DFT results

Task: estimate the r2SCAN+rVV10 result for CmSb3S6 [P21/m].
Answer: largest local spin moment inside an integration sphere 6.73 μ_B

Task: estimate the DFT (r2SCAN) result for HfZrAl2 [Amm2].
Answer: nearest-neighbour Al–Al distance 2.63 Å, shortest Hf–Al distance 2.87 Å and shortest Zr–Al distance 2.88 Å

Task: estimate the DFT (r2SCAN) result for Ga3Au2La [C2/m].
Answer: nearest-neighbour Ga–Ga distance 2.51 Å, shortest Au–Ga distance 2.55 Å and shortest La–Ga distance 3.09 Å

Q: What does r2SCAN+rVV10 give for Ruddlesden-Popper Cd2Rb3Cl7?
A: The electron effective mass is 0.48 m_e.

Task: estimate the DFT (r2SCAN) result for Au3Pd2La3 [Cmcm].
Answer: N(EF) including spin-orbit coupling 0.49 per eV per atom

Task: estimate the r2SCAN+rVV10 result for RbUTeSe [R3m].
Answer: shortest U–Se distance 2.99 Å, shortest U–Te distance 3.18 Å and shortest Rb–Se distance 3.47 Å

Task: estimate the DFT (r2SCAN) result for Mo4W2TaTi2 [C2/m].
Answer: titanium 3d density of states at the Fermi energy per eV per titanium atom 0.77, tantalum 5d density of states at the Fermi energy per eV per tantalum atom 0.41, tungsten 5d density of states at the Fermi energy per eV per tungsten atom 0.53 and molybdenum 4d density of states at the Fermi energy per eV per molybdenum atom 0.56

Q: What does DFT (r2SCAN) give for Zn2Cu2Hf [Pmmn]?
A: The cell volume per atom is 14.6 Å^3/atom.

Q: What does DFT (r2SCAN) give for Ga2InMg9 [P4/mmm]?
A: The cell volume per atom is 20.8 Å^3/atom.

Task: estimate the DFT (r2SCAN) result for SrMg3Au [P21/m].
Answer: elastic constant C46 6.4 GPa

Q: What does DFT (r2SCAN) give for AuMo2Ta3 [P4/mmm]?
A: The N(EF) including spin-orbit coupling is 0.93 per eV per atom.

Q: What does r2SCAN + SOC give for RaSiAs2 [I-42d]?
A: The valence-band spin splitting is 13 meV, the valence-band spin-splitting strength αv is 0.27 eV Å and the spin splitting of the conduction band is 0.00 meV.